Relaxed structures from a DFT study of B at the coincidence interface of Rh(111) with β-Si3N4(0001)

They can include metastable forms and reference structures, such as a clean host or a free molecule. Learned potentials proposed many of the starting structures, and made any amorphous part.

A periodic cell (BN96Rh125Si72), relaxed in r2SCAN with the first 67 atoms held:
294
Lattice="13.4368 0 0 -6.7184 11.6366 0 0 0 22.7301" pbc="T T T"
Rh 10.272 2.327 1.402
Rh 6.217 4.758 1.366
Rh -0.51 6.887 1.366
Rh 3.595 9.337 1.402
Rh -5.709 11.634 1.366
Rh -0.433 11.614 1.402
Rh -0.466 2.345 1.535
Rh 4.921 2.306 1.535
Rh 8.904 4.659 1.485
Rh 2.261 6.991 1.535
Rh -1.768 9.264 1.485
Rh 6.298 9.356 1.485
Rh 11.728 0.051 1.618
Rh 7.529 2.377 1.618
Rh 0.896 9.215 1.618
Rh 3.647 0.031 1.661
Rh 8.957 0.002 1.681
Rh 2.267 2.318 1.717
Rh -1.8 4.586 1.661
Rh 0.871 4.637 1.717
Rh 3.578 4.687 1.717
Rh -3.114 6.835 1.651
Rh 4.869 7.025 1.661
Rh 7.474 7.039 1.651
Rh -4.362 9.404 1.651
N 11.208 1.064 20.898
N 2.041 1.397 20.892
N 6.912 1.42 20.898
N 4.489 4.951 20.892
N 0.186 5.294 20.892
N 8.804 5.269 20.897
N -2.246 8.872 20.897
N 6.876 9.138 20.897
N 2.033 9.158 20.898
Si 5.164 1.6 20.961
Si -1.199 2.488 20.961
Si 9.484 3.67 20.998
Si -1.53 5.523 21.014
Si 5.545 6.323 21.014
Si 2.751 7.554 20.961
Si 5.152 9.348 20.998
Si -1.201 10.26 20.998
Si -4.018 11.432 21.014
N -2.229 3.908 21.07
N 4.496 7.736 21.07
N -2.269 11.634 21.07
N 2.239 3.881 22.198
N 8.957 0.002 22.286
Si 10.708 0.246 22.33
Si 7.87 1.396 22.33
Si 1.521 2.25 22.301
N -0.155 2.424 22.279
N 4.697 2.535 22.279
Si 4.01 4.075 22.301
Si 1.185 5.318 22.301
N 2.175 6.682 22.279
N -4.48 7.76 22.282
Si 1.574 10 22.33
N 9.006 2.753 22.417
Si 8.342 6.039 22.371
N 6.59 6.101 22.415
N -1.86 6.539 22.415
Si -2.683 8.087 22.371
Si 7.775 9.152 22.371
N 4.597 10.22 22.417
N -0.169 10.305 22.417
N -4.733 10.638 22.415
Rh 6.275 1.521 3.681
Rh 11.614 1.54 3.689
Rh 8.917 6.179 3.742
Rh -3.113 8.509 3.748
Rh 2.241 8.553 3.687
Rh 0.875 1.52 3.761
Rh 3.619 1.543 3.821
Rh 8.95 1.551 3.791
Rh -0.475 3.827 3.819
Rh 10.292 3.843 3.784
Rh 4.939 3.869 3.757
Rh 7.595 3.881 3.791
Rh -1.776 6.189 3.774
Rh 0.877 6.221 3.759
Rh 3.542 6.248 3.81
Rh 6.243 6.197 3.786
Rh -0.46 8.511 3.803
Rh 4.903 8.543 3.797
Rh 7.6 8.567 3.751
Rh 3.587 10.849 3.802
Rh -4.484 10.867 3.794
Rh -1.785 10.857 3.802
Rh 0.876 10.851 3.798
Rh 6.274 10.853 3.811
Rh 2.23 3.868 3.869
Rh 2.209 0.773 5.949
Rh 7.604 0.762 5.937
Rh 6.259 3.072 5.95
Rh -3.132 5.434 5.902
Rh -0.441 5.421 5.945
Rh 4.888 5.417 5.914
Rh 7.593 5.414 5.942
Rh 8.939 7.738 5.888
Rh 10.296 0.743 5.953
Rh 4.932 0.763 5.981
Rh 12.959 0.763 5.986
Rh 0.862 3.088 6.006
Rh 3.581 3.071 6.006
Rh 8.956 3.098 5.963
Rh 11.624 3.06 5.977
Rh 2.234 5.432 6.001
Rh -1.801 7.734 5.969
Rh 0.887 7.749 5.982
Rh 6.261 7.743 5.965
Rh 3.546 7.759 5.98
Rh -3.151 10.059 5.967
Rh -0.477 10.056 5.975
Rh 2.209 10.059 5.953
Rh 4.919 10.056 5.998
Rh 7.603 10.076 5.975
Rh 6.258 0.002 8.131
Rh 7.635 2.324 8.126
Rh -1.768 4.64 8.091
Rh 0.887 4.648 8.148
Rh 6.223 4.574 8.091
Rh 9.035 4.6 8.127
Rh 4.898 6.918 8.09
Rh -3.188 6.976 8.12
Rh -0.453 6.97 8.143
Rh 7.635 6.972 8.146
Rh -4.499 9.231 8.148
Rh -5.86 11.62 8.141
Rh -3.192 11.634 8.096
Rh 2.221 11.607 8.128
Rh 2.204 2.301 8.155
Rh 4.887 2.302 8.243
Rh 10.323 2.26 8.155
Rh 3.571 4.623 8.162
Rh 6.254 9.234 8.184
Rh -1.845 9.303 8.181
Rh 0.82 9.285 8.181
Rh 3.529 9.26 8.154
Rh 4.932 11.544 8.206
Rh -0.449 2.287 8.251
Rh 2.214 6.942 8.268
B 7.633 4.494 9.562
Rh 6.282 6.132 10.197
Rh -1.866 6.223 10.184
Rh -4.526 10.791 10.206
Rh 8.965 1.513 10.293
Rh 6.381 1.592 10.29
Rh 10.43 3.78 10.33
Rh 2.186 3.855 10.286
Rh 4.798 8.38 10.297
Rh 3.529 10.781 10.338
Rh 0.828 10.856 10.317
Rh -1.857 11.013 10.283
Rh 11.595 1.363 10.362
Rh -0.35 3.805 10.423
Rh 2.084 8.565 10.366
Rh 3.488 1.663 10.483
Rh 8.919 6.041 10.518
Rh 3.432 6.083 10.534
Rh 0.784 6.182 10.483
Rh -3.183 8.523 10.468
Rh -0.555 8.536 10.456
Rh 7.579 8.456 10.459
Rh 6.256 10.746 10.464
Rh 0.879 1.454 10.57
Rh 4.876 3.894 10.587
Rh 7.426 3.774 11.391
N 2.096 1.386 12.289
Si 5.11 1.725 12.311
Si -1.084 2.54 12.344
N 4.46 5.04 12.304
N 0.195 5.343 12.299
Si -1.515 5.581 12.319
Si 5.622 6.351 12.34
N -2.14 8.761 12.282
N 6.988 9.293 12.279
Si 5.272 9.495 12.329
Si -1.093 10.142 12.307
Si -3.945 11.412 12.313
N 11.281 1.222 12.395
N 6.863 1.812 12.358
N -2.222 3.942 12.391
N 8.73 5.244 12.421
Si 2.862 7.523 12.377
N 4.627 7.836 12.394
N 2.186 9.088 12.382
N -2.146 11.603 12.375
Si 9.494 3.686 12.469
N 8.963 0.037 13.583
N 2.249 3.907 13.617
Si 10.719 0.268 13.674
Si 7.928 1.455 13.695
Si 1.596 2.299 13.697
Si 3.963 4.129 13.706
Si 1.22 5.309 13.689
N -4.45 7.784 13.672
Si -2.706 7.952 13.705
Si 7.974 9.213 13.699
Si 1.603 10.034 13.666
N -0.144 10.202 13.746
N -0.131 2.512 13.785
N 4.625 2.513 13.781
Si 8.274 6.194 13.778
N -2.012 6.368 13.783
N 6.547 6.354 13.806
N 2.292 6.686 13.781
N 4.739 10.31 13.754
N -4.426 10.601 13.771
N 9.02 2.808 13.86
N 4.515 0.022 15.156
N 11.225 1.058 15.17
N 2.04 1.433 15.165
N 6.951 1.46 15.158
Si 5.201 1.639 15.179
Si -1.17 2.47 15.188
N -2.202 3.899 15.187
N 4.501 4.941 15.172
N 0.248 5.342 15.157
N 8.755 5.313 15.218
Si -1.498 5.508 15.2
Si 5.529 6.367 15.213
Si 2.75 7.597 15.193
N 4.501 7.793 15.165
N -2.201 8.807 15.161
N 2.043 9.203 15.164
N 6.969 9.223 15.151
Si 5.217 9.407 15.175
Si -1.168 10.232 15.173
Si -3.951 11.47 15.196
Si 9.489 3.711 15.254
N 8.972 0.021 16.581
Si 10.722 0.21 16.597
Si 7.931 1.435 16.604
Si 1.549 2.283 16.605
N -0.202 2.453 16.63
N 4.728 2.484 16.623
N 2.255 3.896 16.59
Si 4.003 4.088 16.606
Si 1.217 5.318 16.601
Si 8.264 6.17 16.643
N -1.987 6.364 16.638
N 2.242 6.749 16.624
N -4.463 7.778 16.611
Si -2.712 7.968 16.605
Si 7.935 9.198 16.604
Si 1.548 10.048 16.598
N -0.204 10.218 16.625
N 4.732 10.244 16.625
N -4.47 10.624 16.631
N 8.959 2.863 16.668
N 6.511 6.345 16.653
N 11.221 1.038 18.049
N 2.014 1.419 18.047
N 6.949 1.447 18.044
N 0.229 5.333 18.041
N 2.011 9.187 18.044
N 6.947 9.21 18.044
N 4.487 0.01 18.086
Si 5.195 1.619 18.061
Si -1.191 2.472 18.066
Si 9.462 3.701 18.105
N -2.23 3.895 18.099
N 4.509 4.921 18.051
N 8.735 5.303 18.075
Si -1.522 5.507 18.088
Si 5.53 6.353 18.097
Si 2.74 7.583 18.067
N 4.489 7.771 18.092
N -2.212 8.803 18.052
Si 5.196 9.38 18.073
Si -1.189 10.233 18.073
Si -3.98 11.452 18.088
N 8.962 0.006 19.506
Si 10.711 0.189 19.479
Si 7.927 1.426 19.483
Si 1.528 2.274 19.481
N -0.22 2.457 19.498
N 4.712 2.464 19.494
N 8.964 2.845 19.536
N 2.243 3.885 19.493
Si 3.996 4.07 19.479
Si 1.205 5.311 19.479
Si 8.261 6.158 19.507
N 6.513 6.329 19.541
N -2.002 6.366 19.534
N 2.238 6.735 19.493
N -4.475 7.768 19.517
Si -2.728 7.967 19.491
Si 7.912 9.179 19.493
Si 1.528 10.038 19.482
N -0.22 10.226 19.526
N 4.704 10.219 19.524
N -4.498 10.605 19.531

A periodic cell (BN96Rh125Si72), relaxed in r2SCAN with the first 67 atoms held:
294
Lattice="13.4368 0 0 -6.7184 11.6366 0 0 0 22.7301" pbc="T T T"
Rh 10.272 2.327 1.402
Rh 6.217 4.758 1.366
Rh -0.51 6.887 1.366
Rh 3.595 9.337 1.402
Rh -5.709 11.634 1.366
Rh -0.433 11.614 1.402
Rh -0.466 2.345 1.535
Rh 4.921 2.306 1.535
Rh 8.904 4.659 1.485
Rh 2.261 6.991 1.535
Rh -1.768 9.264 1.485
Rh 6.298 9.356 1.485
Rh 11.728 0.051 1.618
Rh 7.529 2.377 1.618
Rh 0.896 9.215 1.618
Rh 3.647 0.031 1.661
Rh 8.957 0.002 1.681
Rh 2.267 2.318 1.717
Rh -1.8 4.586 1.661
Rh 0.871 4.637 1.717
Rh 3.578 4.687 1.717
Rh -3.114 6.835 1.651
Rh 4.869 7.025 1.661
Rh 7.474 7.039 1.651
Rh -4.362 9.404 1.651
N 11.208 1.064 20.898
N 2.041 1.397 20.892
N 6.912 1.42 20.898
N 4.489 4.951 20.892
N 0.186 5.294 20.892
N 8.804 5.269 20.897
N -2.246 8.872 20.897
N 6.876 9.138 20.897
N 2.033 9.158 20.898
Si 5.164 1.6 20.961
Si -1.199 2.488 20.961
Si 9.484 3.67 20.998
Si -1.53 5.523 21.014
Si 5.545 6.323 21.014
Si 2.751 7.554 20.961
Si 5.152 9.348 20.998
Si -1.201 10.26 20.998
Si -4.018 11.432 21.014
N -2.229 3.908 21.07
N 4.496 7.736 21.07
N -2.269 11.634 21.07
N 2.239 3.881 22.198
N 8.957 0.002 22.286
Si 10.708 0.246 22.33
Si 7.87 1.396 22.33
Si 1.521 2.25 22.301
N -0.155 2.424 22.279
N 4.697 2.535 22.279
Si 4.01 4.075 22.301
Si 1.185 5.318 22.301
N 2.175 6.682 22.279
N -4.48 7.76 22.282
Si 1.574 10 22.33
N 9.006 2.753 22.417
Si 8.342 6.039 22.371
N 6.59 6.101 22.415
N -1.86 6.539 22.415
Si -2.683 8.087 22.371
Si 7.775 9.152 22.371
N 4.597 10.22 22.417
N -0.169 10.305 22.417
N -4.733 10.638 22.415
Rh 6.289 1.524 3.683
Rh 11.628 1.544 3.689
Rh 8.932 6.178 3.741
Rh -3.096 8.514 3.743
Rh 2.257 8.549 3.69
Rh 7.616 8.567 3.748
Rh 0.889 1.526 3.762
Rh 3.634 1.548 3.82
Rh 8.967 1.552 3.779
Rh -0.461 3.831 3.823
Rh 10.307 3.848 3.788
Rh 4.955 3.873 3.756
Rh 7.609 3.884 3.795
Rh -1.767 6.186 3.78
Rh 0.893 6.218 3.758
Rh 3.568 6.238 3.822
Rh 6.257 6.199 3.792
Rh -0.442 8.509 3.791
Rh 4.919 8.545 3.789
Rh 0.891 10.844 3.789
Rh 3.604 10.848 3.795
Rh -4.468 10.873 3.791
Rh -1.768 10.86 3.795
Rh 6.292 10.858 3.806
Rh 2.247 3.87 3.873
Rh 10.323 0.747 5.946
Rh 2.233 0.779 5.949
Rh 7.632 0.751 5.912
Rh -3.126 5.415 5.936
Rh -0.415 5.424 5.948
Rh -4.47 7.747 5.869
Rh 2.238 10.063 5.947
Rh 4.961 0.77 5.974
Rh 12.986 0.768 5.979
Rh 0.884 3.095 6.012
Rh 3.602 3.073 6.009
Rh 6.283 3.073 5.961
Rh 8.981 3.094 5.955
Rh 11.654 3.062 5.98
Rh 2.266 5.436 6.007
Rh 4.932 5.4 5.951
Rh 7.614 5.416 5.954
Rh -1.777 7.737 5.955
Rh 0.917 7.753 5.968
Rh 3.573 7.767 5.968
Rh 6.285 7.75 5.965
Rh -5.809 10.085 5.968
Rh -3.121 10.069 5.958
Rh -0.449 10.062 5.973
Rh 4.945 10.062 5.989
Rh 3.57 0.013 8.088
Rh 6.287 0.009 8.136
Rh 7.658 2.274 8.07
Rh 10.352 2.29 8.142
Rh -1.735 4.648 8.092
Rh 6.289 4.6 8.118
Rh 9.016 4.632 8.118
Rh 4.939 6.924 8.094
Rh -3.138 6.992 8.068
Rh -0.401 6.983 8.116
Rh 7.655 6.991 8.102
Rh -4.46 9.253 8.13
Rh -5.829 11.635 8.133
Rh 2.265 11.606 8.12
Rh 2.241 2.314 8.161
Rh 3.611 4.631 8.161
Rh 0.919 4.654 8.163
Rh -1.803 9.317 8.168
Rh 0.867 9.299 8.171
Rh 3.572 9.267 8.151
Rh 6.283 9.256 8.176
Rh 4.966 11.569 8.198
Rh -0.413 2.312 8.272
Rh 4.94 2.324 8.261
Rh 2.252 6.95 8.269
Rh -1.795 6.273 10.173
Rh -4.489 10.806 10.178
Rh 9.028 1.509 10.284
Rh 6.423 1.58 10.34
Rh 7.748 3.768 10.281
Rh 10.484 3.848 10.299
Rh 2.265 3.868 10.295
Rh 6.381 6.167 10.258
Rh 9.079 6.268 10.26
Rh 4.847 8.38 10.29
Rh 3.6 10.786 10.337
Rh 0.896 10.873 10.309
Rh -1.819 11.006 10.289
Rh 11.657 1.402 10.368
Rh -0.474 8.57 10.411
Rh 2.142 8.587 10.357
Rh 6.292 10.776 10.45
Rh 0.947 1.47 10.501
Rh 3.563 1.684 10.492
Rh -0.285 3.825 10.52
Rh 4.978 3.909 10.53
Rh 3.502 6.086 10.52
Rh 0.84 6.203 10.506
Rh 7.625 8.518 10.466
Rh -3.109 8.574 10.472
B 7.668 5.3 11.523
N 2.07 1.389 12.278
Si 9.265 3.714 12.32
N 4.506 5.013 12.305
N 0.132 5.282 12.28
Si -1.591 5.582 12.315
N -2.199 8.752 12.317
N 6.97 9.308 12.284
Si 5.253 9.511 12.321
Si -1.145 10.107 12.329
Si -4.017 11.401 12.31
N 11.223 1.236 12.392
N 6.773 1.385 12.386
Si 5.089 1.592 12.36
Si -1.218 2.614 12.371
N 11.042 3.981 12.385
Si 5.604 6.369 12.376
Si 2.834 7.511 12.366
N 4.608 7.842 12.389
N 2.162 9.077 12.386
N -2.236 11.528 12.374
N 8.648 5.36 12.531
N 8.952 0.017 13.617
N 2.233 3.898 13.592
Si 10.692 0.263 13.677
Si 7.87 1.402 13.678
Si 1.547 2.299 13.675
Si 3.959 4.109 13.691
Si 1.185 5.285 13.676
N -4.483 7.833 13.734
Si -2.741 7.962 13.736
Si 7.93 9.242 13.721
Si 1.576 10.024 13.671
N -0.187 2.532 13.768
N 4.631 2.495 13.773
N 8.854 2.858 13.763
N -2.053 6.373 13.789
N 2.253 6.671 13.769
N -0.175 10.165 13.752
N 4.726 10.312 13.754
N -4.487 10.626 13.781
Si 8.242 6.277 13.907
N 6.515 6.399 13.855
N 4.487 0.019 15.157
N 11.19 1.061 15.171
N 2.001 1.442 15.151
N 6.928 1.432 15.172
Si 5.189 1.631 15.186
Si -1.208 2.472 15.186
Si 9.426 3.701 15.193
N 11.181 3.888 15.157
N 4.479 4.929 15.169
N 0.214 5.329 15.151
Si -1.539 5.497 15.196
Si 5.487 6.369 15.241
Si 2.711 7.588 15.187
N 4.458 7.791 15.173
N -2.227 8.808 15.185
N 2.013 9.192 15.167
N 6.932 9.227 15.17
Si 5.181 9.404 15.18
Si -1.19 10.228 15.181
Si -3.981 11.481 15.196
N 8.736 5.326 15.26
N 8.953 0.014 16.593
Si 10.697 0.209 16.601
Si 7.911 1.427 16.602
Si 1.523 2.285 16.597
N -0.228 2.457 16.622
N 4.708 2.481 16.626
N 8.934 2.861 16.635
N 2.231 3.894 16.585
Si 3.98 4.082 16.606
Si 1.19 5.313 16.595
N -2.01 6.357 16.64
N 2.215 6.742 16.622
N -4.488 7.778 16.633
Si -2.734 7.965 16.621
Si 7.911 9.202 16.613
Si 1.529 10.043 16.6
N -0.223 10.216 16.63
N 4.705 10.242 16.631
N -4.493 10.628 16.631
Si 8.24 6.17 16.682
N 6.485 6.344 16.671
N 11.207 1.038 18.049
N 1.997 1.419 18.04
N 6.937 1.448 18.049
N 0.213 5.329 18.042
N 1.996 9.182 18.045
N 4.474 0.009 18.088
Si 5.185 1.617 18.064
Si -1.206 2.47 18.064
Si 9.448 3.692 18.085
N -2.245 3.891 18.089
N 4.49 4.918 18.052
N 8.72 5.294 18.09
Si -1.538 5.503 18.088
Si 5.509 6.351 18.11
Si 2.722 7.579 18.064
N 4.471 7.769 18.096
N -2.225 8.8 18.06
N 6.93 9.213 18.053
Si 5.178 9.379 18.076
Si -1.202 10.232 18.078
Si -3.993 11.454 18.087
N 8.955 0.004 19.509
Si 10.703 0.189 19.482
Si 7.922 1.425 19.482
Si 1.521 2.272 19.478
N -0.228 2.457 19.494
N 4.705 2.463 19.497
N 8.962 2.842 19.529
N 2.235 3.884 19.493
Si 3.987 4.068 19.482
Si 1.198 5.309 19.476
Si 8.254 6.156 19.516
N 6.506 6.328 19.544
N -2.011 6.363 19.536
N 2.23 6.733 19.494
N -4.483 7.767 19.522
Si -2.735 7.964 19.497
Si 7.906 9.18 19.494
Si 1.521 10.036 19.483
N -0.226 10.226 19.526
N 4.695 10.219 19.528
N -4.504 10.606 19.531

A slab (BN96Rh125Si72), relaxed in r2SCAN with the first 67 atoms held:
294
Lattice="13.4368 0 0 -6.7184 11.6366 0 0 0 34" pbc="T T F"
N 11.208 1.063 15.329
N 2.041 1.396 15.323
N 6.912 1.42 15.329
N 4.489 4.951 15.323
N 0.187 5.293 15.323
N 8.804 5.268 15.328
N -2.246 8.872 15.328
N 6.876 9.137 15.328
N 2.033 9.157 15.329
Si 5.164 1.599 15.392
Si -1.199 2.487 15.392
Si 9.484 3.669 15.429
Si -1.53 5.523 15.445
Si 5.546 6.323 15.445
Si 2.751 7.554 15.392
Si 5.152 9.348 15.429
Si -1.201 10.26 15.429
Si -4.018 11.432 15.445
N -2.229 3.907 15.501
N 4.496 7.736 15.501
N -2.269 11.634 15.501
N 2.239 3.88 16.629
N 8.957 0.001 16.717
Si 1.521 2.249 16.732
N -0.155 2.424 16.71
N 4.697 2.535 16.71
Si 4.01 4.074 16.732
Si 1.185 5.317 16.732
N 2.175 6.682 16.71
N -4.48 7.759 16.713
Si 10.708 0.245 16.761
Si 7.87 1.396 16.761
N 9.006 2.753 16.848
Si 8.342 6.039 16.802
N 6.59 6.101 16.846
N -1.86 6.539 16.846
Si -2.683 8.087 16.802
Si 7.775 9.151 16.802
Si 1.574 9.999 16.761
N 4.597 10.22 16.848
N -0.169 10.304 16.848
N -4.733 10.638 16.846
Rh 6.217 4.757 18.527
Rh -0.51 6.887 18.527
Rh -5.709 11.633 18.527
Rh 10.272 2.327 18.563
Rh 8.904 4.658 18.646
Rh -1.767 9.263 18.646
Rh 3.595 9.336 18.563
Rh 6.298 9.356 18.646
Rh -0.433 11.614 18.563
Rh -0.466 2.344 18.696
Rh 4.921 2.306 18.696
Rh 2.261 6.99 18.696
Rh 3.647 0.03 18.823
Rh 8.957 0.001 18.842
Rh 11.728 0.05 18.779
Rh 7.529 2.376 18.779
Rh -1.799 4.586 18.823
Rh -3.114 6.835 18.813
Rh 4.869 7.025 18.823
Rh 7.474 7.038 18.813
Rh 0.896 9.214 18.779
Rh -4.362 9.404 18.813
Rh 2.267 2.317 18.878
Rh 0.871 4.637 18.878
Rh 3.578 4.686 18.878
N 4.478 -0.001 6.501
N 11.195 3.881 6.501
N 4.48 7.76 6.501
N 11.188 1.039 6.701
N 2.023 1.425 6.703
N 6.942 1.414 6.701
N 4.473 4.921 6.703
N 0.22 5.294 6.703
N 8.74 5.308 6.707
N -2.249 8.796 6.707
N 2.022 9.186 6.701
N 6.943 9.172 6.707
Si 5.36 1.445 6.943
Si 12.006 2.394 6.943
Si 2.786 7.801 6.943
Si 2.787 0.04 6.951
Si 9.503 3.922 6.95
Si -1.361 5.325 6.951
Si 5.29 6.274 6.951
Si 5.361 9.204 6.95
Si -1.43 10.15 6.95
N 8.957 0.001 8.095
Si 10.698 0.184 8.064
Si 7.929 1.417 8.064
Si 1.528 2.28 8.064
N 2.239 3.88 8.096
Si 3.98 4.064 8.065
Si 1.208 5.296 8.065
Si 8.245 6.16 8.071
N -4.48 7.759 8.104
Si -2.739 7.942 8.071
Si 7.928 9.175 8.071
Si 1.527 10.039 8.064
N 4.666 2.42 8.159
N -0.239 2.508 8.159
N 9.008 2.833 8.166
N -2.054 6.299 8.169
N 6.48 6.388 8.169
N 2.29 6.712 8.159
N 4.666 10.178 8.166
N -0.239 10.266 8.166
N -4.428 10.589 8.169
N 4.478 0.001 9.572
N 11.226 0.994 9.583
N 1.965 1.417 9.584
N 6.963 1.47 9.583
Si 5.214 1.614 9.627
Si -1.211 2.436 9.627
Si 9.432 3.71 9.636
N -2.241 3.88 9.572
N 4.508 4.874 9.584
N 0.243 5.348 9.584
N 8.683 5.297 9.59
Si -1.506 5.494 9.639
Si 5.509 6.316 9.639
Si 2.713 7.59 9.627
N 4.479 7.759 9.572
N -2.21 8.752 9.59
N 1.964 9.176 9.583
N 6.962 9.227 9.59
Si 5.214 9.372 9.636
Si -1.211 10.194 9.636
Si -4.005 11.467 9.639
N 8.957 0.001 11.034
Si 10.702 0.186 11.025
Si 7.925 1.42 11.025
Si 1.527 2.274 11.025
N 2.239 3.88 11.037
Si 3.985 4.066 11.025
Si 1.204 5.299 11.025
Si 8.246 6.154 11.033
N -4.48 7.759 11.044
Si -2.735 7.946 11.033
Si 7.923 9.177 11.033
Si 1.526 10.034 11.025
N -0.227 2.454 11.05
N 4.706 2.458 11.05
N 8.956 2.849 11.064
N -2.013 6.338 11.067
N 6.493 6.333 11.067
N 2.237 6.728 11.05
N -0.228 10.213 11.064
N 4.706 10.214 11.064
N -4.483 10.606 11.067
N 4.475 -0.001 12.518
N 11.214 1.024 12.472
N 1.994 1.408 12.472
N 6.943 1.444 12.472
Si 5.189 1.607 12.495
Si -1.205 2.461 12.495
Si 9.451 3.693 12.513
N -2.24 3.884 12.518
N 4.502 4.904 12.472
N 0.22 5.328 12.472
N 8.719 5.291 12.48
Si -1.53 5.494 12.521
Si 5.521 6.337 12.521
Si 2.732 7.572 12.495
N 4.481 7.757 12.518
N -2.223 8.787 12.48
N 1.996 9.172 12.472
N 6.939 9.199 12.48
Si 5.189 9.364 12.513
Si -1.205 10.22 12.513
Si -3.993 11.446 12.521
N 8.957 0.001 13.94
Si 10.706 0.185 13.911
Si 7.924 1.424 13.911
Si 1.523 2.269 13.908
N -0.227 2.453 13.924
N 4.707 2.458 13.924
N 2.239 3.88 13.927
Si 3.992 4.066 13.908
Si 1.202 5.305 13.908
Si 8.258 6.146 13.924
N 2.236 6.729 13.924
N -4.48 7.759 13.947
Si -2.733 7.96 13.924
Si 7.91 9.171 13.924
Si 1.524 10.032 13.911
N 8.962 2.843 13.956
N 6.509 6.32 13.964
N -2.009 6.358 13.964
N -0.225 10.221 13.956
N 4.697 10.213 13.956
N -4.502 10.599 13.964
Rh 11.617 1.544 20.85
Rh 2.25 8.558 20.847
Rh 0.89 1.525 20.925
Rh 6.286 1.526 20.851
Rh 4.951 3.884 20.918
Rh 0.876 6.218 20.919
Rh 8.922 6.185 20.913
Rh -3.103 8.508 20.915
Rh 7.616 8.569 20.914
Rh 3.631 1.54 20.98
Rh 8.952 1.556 20.96
Rh -0.481 3.835 20.977
Rh 2.239 3.872 21.03
Rh 7.599 3.89 20.965
Rh 10.286 3.851 20.953
Rh -1.786 6.182 20.963
Rh 3.564 6.25 20.977
Rh 6.25 6.203 20.965
Rh -0.452 8.509 20.965
Rh 4.915 8.555 20.951
Rh 0.889 10.849 20.959
Rh -4.467 10.873 20.964
Rh -1.766 10.855 20.953
Rh 3.592 10.858 20.961
Rh 6.293 10.864 20.965
Rh -0.442 0.769 23.135
Rh 4.943 0.77 23.142
Rh 7.616 0.775 23.129
Rh 10.303 0.768 23.128
Rh 6.266 3.104 23.136
Rh 8.947 3.104 23.144
Rh 11.637 3.082 23.145
Rh -0.455 5.427 23.143
Rh 2.244 5.435 23.147
Rh 4.927 5.436 23.142
Rh 10.287 5.414 23.132
Rh 0.881 7.747 23.127
Rh 3.584 7.769 23.133
Rh 6.27 7.768 23.134
Rh 8.957 7.751 23.093
Rh -3.121 10.074 23.131
Rh -0.451 10.07 23.145
Rh 2.234 10.08 23.131
Rh 4.939 10.088 23.145
Rh 2.244 0.77 23.154
Rh 0.89 3.089 23.16
Rh 3.581 3.079 23.16
Rh 7.597 5.433 23.154
Rh -1.792 7.733 23.157
Rh -5.807 10.09 23.154
Rh 11.64 -0.001 25.324
Rh -0.457 2.314 25.322
Rh 4.933 2.311 25.32
Rh 7.611 2.316 25.324
Rh 10.293 2.317 25.304
Rh -1.802 4.645 25.335
Rh 0.838 4.612 25.303
Rh 3.636 4.617 25.298
Rh 6.272 4.645 25.334
Rh 8.954 4.645 25.316
Rh -3.148 6.973 25.299
Rh -0.45 6.98 25.346
Rh 4.931 6.986 25.347
Rh 7.618 6.987 25.297
Rh 2.24 7.05 25.278
Rh -4.472 9.298 25.294
Rh -1.793 9.303 25.321
Rh 0.896 9.306 25.335
Rh 3.588 9.312 25.314
Rh 6.275 9.308 25.321
Rh -5.828 11.63 25.325
Rh -3.128 11.623 25.326
Rh -0.441 11.628 25.304
Rh 2.239 11.631 25.311
Rh 2.241 2.313 25.359
B 2.246 5.437 26.596
Rh 0.874 1.526 27.478
Rh 3.606 1.523 27.482
Rh 6.278 1.538 27.476
Rh 8.954 1.543 27.473
Rh 11.631 1.545 27.476
Rh -0.485 3.857 27.51
Rh 4.956 3.859 27.503
Rh 7.623 3.873 27.482
Rh 10.287 3.872 27.479
Rh -1.825 6.199 27.466
Rh 6.303 6.196 27.466
Rh 8.956 6.209 27.47
Rh -3.147 8.533 27.461
Rh 7.626 8.534 27.462
Rh -0.46 8.556 27.483
Rh 2.243 8.558 27.495
Rh 4.937 8.56 27.479
Rh -4.483 10.847 27.462
Rh -1.794 10.855 27.485
Rh 0.898 10.866 27.476
Rh 3.581 10.87 27.476
Rh 6.274 10.858 27.487
Rh 2.239 3.748 27.693
Rh 0.775 6.267 27.682
Rh 3.705 6.271 27.695
